According to DFT-r2SCAN, the fcc Cu Σ5(310)[001] symmetric tilt grain boundary with substitutional Al (one Al atom per 0.20 nm² of boundary, pulled along its normal at 0 K with the lateral lattice held, 40-site bicrystal 3.6 Å across at its narrowest with boundaries 12 Å apart, strain counted from the clean bicrystal's length) (remark: not fully relaxed) has a radius of the largest void, to the nearest nucleus (at 21% strain) of 2.6 Å and a largest lateral slip between neighbouring atoms (at 21% strain) of 1.0 Å.